Computed values

Bi3SbTe6, sheet / optB86b-vdW / EA: 4.59 eV
SnTiS₄ in Imma, #74 / PBEsol / V/N: 21.2 Å3/atom